Calculated properties

Within PBEsol, neutral W on the Hf site in HfW2C2 [R-3m] (relative to the pure elements, supercell of 35 atoms) is found to have an E_form of 2.43 eV.
Within HSE06, a neutral Au vacancy in Mg4RhPd2Au [R-3m] (32-atom cell, from the pure elements) (remark: doubtful: it includes the strain energy of another functional's geometry) is found to have an E_form of 1.23 eV.
Within PBEsol, a neutral Cu vacancy in Ba2NiCu [R3m] (28-atom cell, from the pure elements) is found to have an E_form of 0.43 eV.
Neutral Te on the Bi site in a sheet of SiBiTe3 (relative to the pure elements, supercell of 30 atoms) was studied in PBEsol (remark: doubtful), where its E_form equals 1.61 eV.
Within r2SCAN+D3(BJ)-ATM, a neutral native F interstitial in KH3Cu2P2O8F2 [C2/m] (relative to the pure elements, supercell of 36 atoms) is found to have an E_form of -0.63 eV.
Within SevenNet-l3i5+D3(BJ) (machine-learned potential), a neutral vacant F site in RbLiSnF6 [P312] (relative to the pure elements, supercell of 27 atoms) is found to have an E_form of 4.54 eV.
A neutral vacant S site (site 1 of 4) in Ti2WMoS8 [Imm2] (relative to the pure elements, supercell of 24 atoms) was studied in rVV10, where its E_form equals 3.38 eV.
Within r2SCAN+rVV10+SOC, a neutral vacant Pd site (11-fold site) in ScPd5S [P4/mmm] (relative to the pure elements, supercell of 28 atoms) is found to have an E_form of 1.12 eV.
Neutral Cu at an interstitial site in CsMnO6At [P312] (relative to the pure elements, supercell of 27 atoms) was studied in r2SCAN, where its E_form equals 2.01 eV.
Within PBEsol, a neutral vacant N site (site 5 of 5) in Nb3Mo3CN5 [P3m1] (relative to the pure elements, supercell of 48 atoms) is found to have an E_form of 2.00 eV.
Within LDA, a neutral native Se interstitial in Pb8Se3Te5 [P2/m] (relative to the pure elements, supercell of 32 atoms) (remark: doubtful: it includes the strain energy of another functional's geometry) is found to have an E_form of 0.94 eV.
A neutral Pb vacancy (site 1 of 2) in Pb6S5Te [C2/m] (36-atom cell, from the pure elements) was studied in LDA, where its E_form equals 2.12 eV.
A neutral vacant S site (site 2 of 6) in Sn5S6Se4 [P3m1] (relative to the pure elements, supercell of 45 atoms) was studied in rVV10, where its E_form equals 1.16 eV.
Within r2SCAN+SOC, neutral Cu at an interstitial site in Ge2Si5C5Sn2 [R3m] (relative to the pure elements, supercell of 42 atoms) (remark: doubtful: it includes the strain energy of another functional's geometry) is found to have an E_form of 1.93 eV.
Within MACE-MPA-0 (machine-learned potential), a neutral vacant Si site in La5GeSi2 [Fmmm] (relative to the pure elements, supercell of 32 atoms) is found to have an E_form of 2.28 eV.
Within PBEsol, a neutral Zn-on-Ta antisite in TaPdZn2 [P4/mmm] (32-atom cell, from the pure elements) is found to have an E_form of 0.33 eV.
Within optB88-vdW, a neutral vacant Zn site (7-fold site) in Ca2Au3Zn6 [P31m] (relative to the pure elements, supercell of 33 atoms) (remark: doubtful: it includes the strain energy of another functional's geometry) is found to have an E_form of 0.99 eV.
A neutral vacant Nb site (site 2 of 4) in Nb4VC2N3 [Amm2] (relative to the pure elements, supercell of 50 atoms) was studied in HSE06 (remark: doubtful: it includes the strain energy of another functional's geometry), where its E_form equals 3.44 eV.
Within MACE-MPA-0 (machine-learned potential), a neutral vacant Fe site (site 2 of 3) in Fe5NiB6 [Amm2] (relative to the pure elements, supercell of 36 atoms) is found to have an E_form of 1.49 eV.
Within OFR2, a neutral Zn vacancy (8-fold site) in Mg5PtZn4 [P4/mmm] (40-atom cell, from the pure elements) (remark: doubtful: it includes the strain energy of another functional's geometry) is found to have an E_form of 0.37 eV.
Within PBEsol, a neutral vacant Y site in InYAl2N4 [P3m1] (+3% biaxial strain in the (0001) plane of the ordered structure, 32-atom supercell, referenced to the pure elements) is found to have an E_form of 9.28 eV.
Neutral Ge on the Sn site in BaSn2Ge2 [I4/mmm] (relative to the pure elements, supercell of 25 atoms) was studied in r2SCAN, where its E_form equals 0.21 eV.
A neutral Ni vacancy (16-fold site) in MgNi3 [P-4m2] (24-atom cell, Mg-rich) was studied in MS-B86bl (remark: doubtful: it includes the strain energy of another functional's geometry), where its E_form equals 1.05 eV.
Within PBEsol, a neutral vacant Nb site (next to 6 Mo and 2 Nb) in Nb3WMo2 [Cmmm] (relative to the pure elements, supercell of 24 atoms) is found to have an E_form of 4.13 eV.